thermal ALD of Ir on Ir(100) from Ir(CH2CHCHCH2)Cp, then H2 (doses: 10 Pa for 2 s then 100 Pa for 10 s, with 5 s purges) was studied in a mean-field microkinetic model on optB88-vdW//rev-vdW-DF2 (worse than guessing on published processes) (remark: this model missed its lab check; the model has no sink for the precursor's carbon, so any that stays limits growth; self-limited growth), where its net growth per cycle (GPC) of Ir at 300 °C equals 0.64 atoms/nm² and its net growth per cycle (GPC) of Ir at 400 °C equals 1.1 atoms/nm².